| Compound | Symmetry | Method | Result |
|---|---|---|---|
| SrAgHg₂F₈ | #119 | r2SCAN | electron eff. mass (ab plane) 11 mₑ |
| AuIrS₄ | #10 | r2SCAN | m_e*[010] 0.33 mₑ; m_e* (12° from [101̄]) 0.47 mₑ; m_e* (12° from [101]) 2.3 mₑ |
| FrCuMgSe₂ | #67 | r2SCAN+rVV10 | m_e*[010] 0.38 mₑ; m_e* along c 0.38 mₑ; effective electron mass in the a direction 0.45 mₑ |
| AgBi₂RuO₆ | #146 | r2SCAN | electron eff. mass (ab plane) 2.5 mₑ; m_e* along c 3.1 mₑ |
| Ba2AgO2Br | R-3m | r2SCAN+rVV10 | electron eff. mass (ab plane) 0.84 mₑ; m_e* along c 3.2 mₑ |
| MgZnSe2 | Pna21 | r2SCAN+rVV10 | m_e* along c 0.17 mₑ; m_e*[010] 0.19 mₑ; effective electron mass in the a direction 0.19 mₑ |
| Pr₃Si₂S₈Br | #15 | r2SCAN | m_e* (3° from [001]) 1.4 mₑ; m_e*[010] 1.5 mₑ; effective electron mass at 3° to the a* axis 1.9 mₑ |
| IBrCl | #1 | r2SCAN+rVV10 | m_e* (6° from [011̄]) 4.2 mₑ; m_e* (19° from [111]) 9.7 mₑ; m_e* (32° from [11̄0]) 19 mₑ |
| BiAlGeO₅ | #55 | r2SCAN | effective electron mass in the a direction 0.45 mₑ; m_e* along c 0.48 mₑ; m_e*[010] 0.89 mₑ |
| Na₂AgScCl₆ | #146 | r2SCAN+rVV10 | electron eff. mass (ab plane) 2.4 mₑ; m_e* along c 2.9 mₑ |
| K₃AgMn₂Br₈ | #164 | r2SCAN+U+rVV10 | electron eff. mass (ab plane) 0.44 mₑ; m_e* along c 0.56 mₑ |
| RbNaCu2I4 | I222 | r2SCAN+rVV10 | effective electron mass in the a direction 0.86 mₑ; m_e* along c 1.1 mₑ; m_e*[010] 2.0 mₑ |
| Rb2NaTiOF5 | I4mm | r2SCAN | electron eff. mass (ab plane) 16 mₑ |
| LiHSO4 | P21/c | r2SCAN+rVV10 | m_e*[010] 0.56 mₑ; m_e* at 40° from a 0.63 mₑ; electron effective mass along a direction 40° from the reciprocal axis c* 0.64 mₑ |
| Sr₂YAg₅S₆ | #12 | r2SCAN | m_e*[010] 0.35 mₑ; m_e* (5° from [101̄]) 0.40 mₑ; m_e* (16° from [101]) 1.2 mₑ |
| Cs₄Cu₆S₅ | #157 | r2SCAN+rVV10 | electron eff. mass (ab plane) 0.62 mₑ; m_e* along c 0.63 mₑ |